Computed values

PET-OMat-S (machine-learned potential) predicts that Sc2PdPt (P4/mmm) has a second-order elastic constant C44 of 48.83 GPa, a Poisson's ratio (Voigt–Reuss–Hill average) of 0.356, an aggregate compressional wave velocity VP of 4.397 km s⁻¹, an isotropic aggregate VS of 2.077 km s⁻¹ and a θD from elastic constants of 264.8 K.
r2SCAN+D3(BJ) predicts that Cu2V2Se3S3 (Pm) (under uniaxial strain of +1.5% in the [001] direction) has a mean strain normal to the load axis of -0.514 %.